DFT results

isolated neutral Ni–Hf atom pair, collision: head-on, energy: CM frame, electronic state: lowest found by scalar-relativistic MP2 (remark: not checked against measurements; lacks spin-orbit coupling, which matters here) -> distance of closest approach (at 100 eV) 1.043 Å
isolated neutral P–Zr atom pair, collision: head-on, energy: CM frame, electronic state: lowest found by scalar-relativistic ωB97M-V (remark: not checked against measurements) -> distance of closest approach (at 1 eV) 1.716 Å, distance of closest approach (at 3 eV) 1.654 Å, distance of closest approach (at 10 eV) 1.508 Å, distance of closest approach (at 30 eV) 1.296 Å, distance of closest approach (at 100 eV) 1.029 Å, distance of closest approach (at 300 eV) 0.771 Å
isolated neutral Cu–Pd atom pair, collision: head-on, energy: CM frame, electronic state: lowest found by scalar-relativistic ωB97M-V (remark: not checked against measurements) -> distance of closest approach (at 1000 eV) 0.611 Å, distance of closest approach (at 3000 eV) 0.4402 Å
isolated neutral Cl–Sr atom pair, collision: head-on, energy: CM frame, electronic state: lowest found by scalar-relativistic LDA (remark: not checked against measurements) -> distance of closest approach (at 1 eV) 1.833 Å, distance of closest approach (at 3 eV) 1.763 Å, distance of closest approach (at 10 eV) 1.601 Å, distance of closest approach (at 30 eV) 1.362 Å, distance of closest approach (at 100 eV) 1.056 Å, distance of closest approach (at 300 eV) 0.790 Å
isolated neutral Tc–I atom pair, collision: head-on, energy: CM frame, electronic state: lowest found by scalar-relativistic PBE0 (remark: not checked against measurements) -> distance of closest approach (at 1000 eV) 0.712 Å, distance of closest approach (at 3000 eV) 0.512 Å
isolated neutral Ca–Rh atom pair, collision: head-on, energy: CM frame, electronic state: lowest found by scalar-relativistic MP2 (remark: not checked against measurements; less sure, as one determinant describes the pair poorly; far from CCSD(T), as second order isn't enough) -> distance of closest approach (at 1 eV) 1.613 Å
isolated neutral Kr–Ir atom pair, collision: head-on, energy: CM frame, electronic state: lowest found by scalar-relativistic PBE0 (remark: not checked against measurements) -> distance of closest approach (at 300 eV) 0.941 Å, distance of closest approach (at 1000 eV) 0.696 Å, distance of closest approach (at 3000 eV) 0.512 Å
isolated neutral Ni–Cs atom pair, collision: head-on, energy: CM frame, electronic state: lowest found by scalar-relativistic PBE0 (remark: not checked against measurements) -> distance of closest approach (at 1000 eV) 0.634 Å, distance of closest approach (at 3000 eV) 0.455 Å
isolated neutral He–Bi atom pair, collision: head-on, energy: CM frame, electronic state: lowest found by scalar-relativistic PBE0 (remark: not checked against measurements) -> distance of closest approach (at 300 eV) 0.4999 Å, distance of closest approach (at 1000 eV) 0.3156 Å, distance of closest approach (at 3000 eV) 0.1904 Å
Ni + Ni system (two neutral atoms in free space), collision: head-on, energy: CM frame, electronic state: lowest found by scalar-relativistic PBE0 (remark: not checked against measurements) -> distance of closest approach (at 1 eV) 1.650 Å, distance of closest approach (at 3 eV) 1.549 Å, distance of closest approach (at 10 eV) 1.376 Å, distance of closest approach (at 30 eV) 1.177 Å, distance of closest approach (at 100 eV) 0.946 Å, distance of closest approach (at 300 eV) 0.732 Å
an isolated pair of neutral N and Mg atoms, lowest electronic state found, head-on collision, by centre-of-mass energy by scalar-relativistic Hartree-Fock (remark: not checked against measurements) -> distance of closest approach (at 1 eV) 1.710 Å, distance of closest approach (at 3 eV) 1.506 Å, distance of closest approach (at 10 eV) 1.261 Å, distance of closest approach (at 30 eV) 0.962 Å, distance of closest approach (at 100 eV) 0.664 Å, distance of closest approach (at 300 eV) 0.4659 Å
an isolated pair of neutral C and Zn atoms, lowest electronic state found, head-on collision, by centre-of-mass energy by scalar-relativistic LDA (remark: not checked against measurements) -> distance of closest approach (at 1 eV) 1.425 Å, distance of closest approach (at 3 eV) 1.340 Å, distance of closest approach (at 10 eV) 1.175 Å, distance of closest approach (at 30 eV) 0.967 Å, distance of closest approach (at 100 eV) 0.722 Å, distance of closest approach (at 300 eV) 0.534 Å